Computed values

According to rev-vdW-DF2, Mg-site Sn (next to 2 Ag, 1 Au, 5 La and 4 Mg) in Mg₄La₂AuAg (Amm2, orthorhombic) (site fraction 1/16) has a N(E) within ~0.4 eV of E_F of 0.659 states/eV per atom.

According to DFT-r2SCAN, Zr₂NbTi₃Ge₂Si (Amm2, orthorhombic) has a N(E) within ~0.4 eV of E_F of 0.436 states/eV per atom and an energy of mixing ΔE_mix (reference states: Zr₃Ti₃Ge₂Si and Nb₃Ti₃Ge₂Si, both in space group P6̄2m) of -9.240 meV/atom.

According to DFT (LDA), a neutral Ti vacancy in Ti6Sn2O (P-3m1) (27-atom cell) has a N(E) within ~0.4 eV of E_F of 1.064 states/eV per atom.

At the rev-vdW-DF2 level, 6R-TaS2 (R3m) shows a N(E) within ~0.4 eV of E_F of 0.519 states/eV per atom.

At the DFT-HSE06 level, SrLaPd₂As₂ (P3̄m1, trigonal) (remark: doubtful) shows a N(E) within ~0.4 eV of E_F of 0.224 states/eV per atom.

At the optPBE-vdW level, Co₁₃Au₂Ni₁₂ (I4/mmm, tetragonal) (widely separated impurity pair) shows a N(E) within ~0.4 eV of E_F of 1.118 states/eV per atom, a spin polarization near the Fermi level of -66.05 %, a net spin magnetic moment per cell of 28.22 μ_B and a largest local spin magnetic moment μ_spin of 1.711 μ_B.

At the DFT-PBEsol level, Lu-site Sc in LuPdSn (P31m, trigonal) (site fraction 1/9) shows a N(E) within ~0.4 eV of E_F of 0.358 states/eV per atom.

According to r²SCAN+SOC, Ti-site Cd in TiPd₂ (I4/mmm, tetragonal) (dopant: Cd, 20%) has a N(E) within ~0.4 eV of E_F of 0.626 states/eV per atom.